DFT-PBEsol gives a neutral niobium-on-rhodium antisite (site 2 of 2) in HfNbRh6 [P4/mmm] (supercell size: 32 atoms) an electronic DOS in a window of about ±0.4 eV centered on the Fermi energy of 0.722 states/eV per atom.